compound	symmetry	case	theory	result
Ge7Si	Cm	+2.25% shear strain between [100] and [010]	MACE-MPA-0 (machine-learned potential)	lowest zone-center optical phonon frequency (negative if imaginary) 70.29 cm⁻¹
tetragonal Al<sub>2</sub>CuNiPt<sub>2</sub>Ti<sub>2</sub>	P-4m2	at 5 GPa	PET-OMat-S (machine-learned potential)	lowest zone-center optical phonon frequency (negative if imaginary) -28.63 cm⁻¹
hexagonal AcRbTe<sub>2</sub>	P6<sub>3</sub>/mmc	-	DFT-PBEsol	lowest zone-center optical phonon frequency (negative if imaginary) 23.01 cm⁻¹; average ε<sub>∞</sub> 5.859; long-wavelength refractive index n<sub>∞</sub> averaged over polarisation directions 2.421; birefringence (n<sub>e</sub> − n<sub>o</sub>) -0.297
YRh3P	I4mm	-	DFT-PBEsol	lowest zone-center optical phonon frequency (negative if imaginary) 118.1 cm⁻¹; basal-plane resistivity due to electron-phonon scattering at room temperature 26.19 μΩ cm; phonon-limited electrical resistivity ρ<sub>c</sub> at room temperature 25.21 μΩ cm; electron-phonon coupling constant λ 0.275; electron mean free path at room temperature 7.041 nm
tetragonal Ag<sub>2</sub>CuS<sub>4</sub>Sn	I-4	-	SevenNet-l3i5 (machine-learned potential)	lowest zone-center optical phonon frequency (negative if imaginary) 32.69 cm⁻¹
In3GaP2Sb2	C2	+2% biaxial strain in the (100) plane	DFT-PBEsol	lowest zone-center optical phonon frequency (negative if imaginary) 50.35 cm⁻¹
rhombohedral Ge<sub>4</sub>Ni<sub>2</sub>Pd	R-3m	+1.5% biaxial strain in the (0001) plane	DFT-r2SCAN	lowest zone-center optical phonon frequency (negative if imaginary) 70.27 cm⁻¹
tetragonal Mo<sub>7</sub>Ti	P4/mmm	-2% biaxial strain in the (001) plane	PET-OMat-S (machine-learned potential)	lowest zone-center optical phonon frequency (negative if imaginary) 151.8 cm⁻¹